DFT results

LAK on r²SCAN geometries predicts that an In atom (neighbours O at 2.08, 2.11, 2.20, 2.24, 2.25 and 2.41 Å; nearest metal Zn at 2.99 Å; 4.59 Å from the defect) at an O vacancy (charge +1; the missing O was bonded to 2 Ga and 1 Zn; nearest metals Ga at 1.7 Å, Zn at 1.9 Å, In at 2.8 Å, Ga at 2.8 Å and In at 3.4 Å) in amorphous InGaZnO₄ (remark: not checked against measurements; a learned potential made the glass; the isotropic part lacks core polarization; this form is never the stable one in HSE06) has an isotropic ¹¹⁵In hyperfine coupling of 100 MHz, a principal ¹¹⁵In hyperfine value (smallest in size) of 98.0 MHz, a principal ¹¹⁵In hyperfine value (middle in size) of 98.0 MHz and a principal ¹¹⁵In hyperfine value (largest in size) of 105 MHz.